Simulation summary

When NaYIn<sub>4</sub>S<sub>8</sub> (R3m, rhombohedral) is calculated with r2SCAN, the r²SCAN energy gap without spin-orbit interaction is 1.04 eV.

We ran r2SCAN on BaSrSiO<sub>4</sub> (P2<sub>1</sub>/m, monoclinic) and found that its volume per atom is 15.9 Å³/atom.